Calculated properties

| Formula | Space group | System | Method | Remark | Result |
|---|---|---|---|---|---|
| silicon | - | interstitial O next to substitutional In, charge 0, Cs symmetry, local vibrational mode: the highest of 2, an asymmetric Si-O-Si stretch | RPBE at r²SCAN's lattice | - | harmonic wavenumber (64-site cell, one k-point) 993 cm-1 |
| β-phase Si3N4 (0001) surface with areal densities of 6.0 NH2/nm² and 6.0 NH/nm² | - | band of the skeletal bend at N bonded to two C and Si (mixed with the skeletal bend at Si bonded to C and three N; one mode per cell) at the reacting site after the step N-H* + SiMe2(NMe2)2 → N-SiMe(NMe2)2* + CH4, supercell cross-section 1.5 nm² | rev-vdW-DF2 | such values missed their lab check in r2SCAN+rVV10; the product may have lower forms | harmonic wavenumber 336 cm-1 |
| α-cristobalite SiO2(101) with 4.9 single silanols per nm² | - | band of the antisymmetric deformation of SiH3 bonded to O (2 modes per cell) at the reacting site before the step O-SiH3* + H2O → O-SiH2(OH)* + H2 (earlier: SiH3(NiPr2) binds at O-H and loses NiPr2 as HNiPr2), 1.6 nm² cell | r²SCAN+rVV10 | such values missed their lab check in r2SCAN+rVV10 | harmonic wavenumber (intensity-weighted mean) 963 cm-1; harmonic wavenumber with D in place of H 695 cm-1 |
| 4H-SiC | P63mc | Sc on Si's site next to interstitial C, 4H polytype, charge -1, Cs symmetry, local vibrational mode: the 3rd highest of 3, mostly of atoms other than the defect's C, in a phonon gap | r2SCAN | its lab check passed, but had no case like this | harmonic wavenumber 669 cm-1; harmonic wavenumber (¹³C in place of ¹²C at the defect's C) 668 cm-1 |
| hydroxylated m-HfO2(-111) (2.3 terminal OH and 2.3 μ-OH per nm²) | - | band of the skeletal bend at CH bonded to two C (mixed with the skeletal bend at C bonded to two C and N; the 2nd highest in wavenumber of 3 such; 2 modes per cell) at the reacting site after the step OH* + aniline → NHPh* + H2O, supercell cross-section 1.3 nm² | PBEsol | such values missed their lab check in r2SCAN+rVV10; the product may have lower forms | harmonic wavenumber (intensity-weighted mean) 593 cm-1 |
| alpha-alumina | - | interstitial H next to N replacing O, charge +1, C1 symmetry, local vibrational mode: the 2nd highest of 2, a bend or wag of H across its bond to N | RPBE at r²SCAN's lattice | - | harmonic wavenumber 1151 cm-1 |
| monoclinic ZrO2 | P21/c | Si on Zr's site next to interstitial H, charge -1, C1 symmetry, local vibrational mode: the 2nd highest of 6, a bend or wag of H across its bond to Si | HSE06 at r²SCAN's lattice | its lab check passed, but had no case like this | harmonic wavenumber 965 cm-1 |
| bare ruthenium (0001) substrate | - | band of the umbrella of CH3 bonded to three Ru (one mode per cell) at the reacting site before the step Me* + H* → CH4 (earlier: CH4 dissociates at a bond to H), supercell cross-section 1.0 nm² | PBEsol | such values missed their lab check in r2SCAN+rVV10 | harmonic wavenumber 1166 cm-1 |